First-principles data

| Formula | Case | Functional | Remark | Harmonic wavenumber of the band's lowest mode [cm-1] | Harmonic wavenumber of the band's highest mode [cm-1] |
|---|---|---|---|---|---|
| alpha-cristobalite SiO2 (101) surface carrying 4.9 × 10¹⁴ single silanols/cm² | band of the bend of OH bonded to Si (the lower in wavenumber of 2 such; 2 modes per cell) at the reacting site before the step Ta-O-H* + HfCl4 → Ta-O-HfCl3* + HCl (earlier: TaCl5 binds at O-H and loses Cl as HCl, then H2O replaces the grafted group's Cl with OH, releasing HCl (four times)), 1.6 nm² cell | r²SCAN+rVV10 | such values missed their lab check in r2SCAN+rVV10 | 993 | 1009 |
| GaN(10-10) with 1 ML OH atop surface Ga and 1 ML H atop surface N (one per site) | band of the antisymmetric Ga-N stretch of NH bonded to three Ga (mixed with the Ga-O stretch of OH bonded to Ga; 11 modes per cell), 1.0 nm² cell | r²SCAN+rVV10 | less sure, as it couples to atoms that were held | 567 | 624 |
| otherwise H-passivated Si(001)-(2×1) surface | band of the bend of SiH bonded to three Si (2 modes per cell) at the reacting site after the step H2O(g) → OH* + H* (at the two atoms of one dimer (bare Si and bare Ge)), 2.4 nm² cell | r²SCAN+rVV10 | the product may have lower forms | 614 | 626 |
| hydroxylated monoclinic HfO2(-111), with 2.3 terminal OH and 2.3 bridging OH per nm² | band of the O-H stretch of hydrogen-bonded OH bonded to two Hf (3 modes per cell) at the reacting site before the step O-H* + TaCl5 → O-TaCl4* + HCl, 1.3 nm² cell | r²SCAN+rVV10 | such values missed their lab check in r2SCAN+rVV10 | 3109 | 3114 |